MoTi3C3 in Cmcm, #63, element: O | r²SCAN | calculated band gap once filled with O: 0.00 eV